Calculated properties

crystal & space group & system & functional & remark & specific surface energy [J m-2] \\
\hline
BBr$_3$Y$_3$ & I4$_1$32 & (210) facet & r²SCAN & perhaps lowered by a distortion & 0.67 \\
AlPtZr$_4$ & I422 & (111) facet & r²SCAN & - & 1.85 \\
Fe$_2$Mn$_3$ & R$\bar{3}$m & (01$\bar{1}$2) facet & r²SCAN & - & 1.79 \\
perovskite GeO$_3$Sr & - & (110) facet & r²SCAN & - & 1.39 \\
YNiBN & P4/nmm & (001) surface, no spin & r2SCAN+rVV10 & - & 1.48 \\
CHf$_2$In MAX phase & - & (10$\bar{1}$0) facet & PBEsol & - & 2.03 \\
Ba$_2$CuPt & R3m & (0001) facet & r2SCAN+rVV10 & - & 0.26 \\
HfOsSi & Ima2 & (121) surface & r²SCAN & - & 2.62 \\